Simulation summary

r2SCAN meta-GGA run on CsCl-type LiAu [Pm-3m] finished: solar-weighted absorptance of a planar surface = 20 %, LSPR quality factor −ε′/ε″ (λ = 633 nm) = 1.58, spectral reflectance at 633 nm = 82 %, T_vis (daylight, 10 nm thick film) = 27 %, reflectance difference between polarizations at 633 nm = 0 points, plasma frequency anisotropy ωp,mid/ωp,max along the principal axes = 1
DFT (PBEsol) run on HfCuSn [P6_3mc] finished: smallest principal value of the phonon-limited resistivity tensor at 300 K = 16.59 μΩ-cm, resistivity anisotropy ρ_max/ρ_min = 3.98, phonon contribution to the electrical resistivity at 77 K (Ziman formula) = 6.26 μΩ-cm, phonon-limited temperature coefficient of resistivity α (300 K) = 0.35 % per K, electron momentum relaxation time at 300 K (Drude model) = 14.9 fs, Drude plasma frequency ωp from PBEsol = 3.14 eV
r2SCAN meta-GGA run on SnGeF4 [P21] finished: ε_elec from r2SCAN = 3.26
HSE06 hybrid DFT run on Ca2HgAs2 [Cmc21] finished: calculated E_gap = 0.93 eV
r2SCAN meta-GGA run on Ca3Rh3SiAs2 [P-62m] finished: V/N = 18.2 Å3/atom
r²SCAN+rVV10 run on KNaAs2H4 [C2] finished: V/N = 18.1 Å3/atom
HSE06 hybrid DFT run on arsenopyrite-type RuSbTe finished: calculated min. direct gap = 1.27 eV; vs experimental value: band gap 0.5 eV (thermal gap, from data above 500 K, resistivity vs temperature)
r²SCAN, of the electrons alone, at long wavelengths run on RbB5C [Pmc2_1] finished: refraction index = 2.437, Δn = 0.032